Computed values

GaVI3 (Cmcm) by r2SCAN+rVV10 => volumetric mass density 5.26 g/cm3, ΔE vs. competing phases 72 meV atom⁻¹, atomisation energy per atom 3.03 eV atom⁻¹
PrPtSn (P-62m) by DFT-r2SCAN => volumetric mass density 10.78 g/cm3, ΔE vs. competing phases -102 meV atom⁻¹, density of states at the Fermi level 0.29 per eV per atom
BrO12SbZn6 (R-3, rhombohedral) by r2SCAN+rVV10 => volumetric mass density 5.93 g/cm3, ΔE vs. competing phases 137 meV atom⁻¹, atomisation energy per atom 3.57 eV atom⁻¹
MgAl2SnN4 (magnesium aluminum tin nitride) (P-42_1c, tetragonal) by DFT-r2SCAN => volumetric mass density 4.35 g/cm3, ΔE vs. competing phases 81 meV atom⁻¹, atomisation energy per atom 4.90 eV atom⁻¹
F2Mg3O10Si4 (Cc, monoclinic) by r2SCAN+rVV10 => volumetric mass density 2.88 g/cm3, ΔE vs. competing phases -9 meV atom⁻¹, atomisation energy per atom 6.12 eV atom⁻¹
RbLa4InTe4 (C2/m) by r2SCAN+rVV10 => volumetric mass density 5.72 g/cm3, ΔE vs. competing phases 27 meV atom⁻¹, atomisation energy per atom 4.59 eV atom⁻¹, density of states at the Fermi level 0.30 per eV per atom
ZrGe (Cmcm) by r2SCAN+rVV10 => volumetric mass density 7.31 g/cm3, atomisation energy per atom 5.92 eV atom⁻¹, density of states at the Fermi level 0.29 per eV per atom
silver molybdate (Pnma, orthorhombic) by r2SCAN+rVV10 => volumetric mass density 6.12 g/cm3, ΔE vs. competing phases 20 meV atom⁻¹, atomisation energy per atom 4.70 eV atom⁻¹ [experiment: Ag2MoO4 (Fd-3m): density = 6.18 g/cm³]